Computed values

amorphous InGaZnO4 generated with a cooling rate of 270 K/ps, In atom (bonded to 5 O; 2.63 Å from the defect) at interstitial H (charge -1; as H on metal; nearest metals Ga at 1.6 Å, Ga at 2.0 Å, In at 2.6 Å, Zn at 3.5 Å and Zn at 3.5 Å)
functional: HSE06 on r2SCAN geometries
remark: such values missed their lab check, which had only other elements; a learned potential made the glass; usually not the lowest form at this charge
C_Q(¹¹⁵In): 225 MHz